Computed values

1. 2,3-dimethyl-1,3-butadiene adsorbed on hydroxylated α-Al2O3(0001), with 15.3 bridging OH per nm², coverage 0.73 per nm², intact: r2SCAN+rVV10 net Bader charge on the adsorbate 0.03 e, vacuum level shift on adsorption -0.04 eV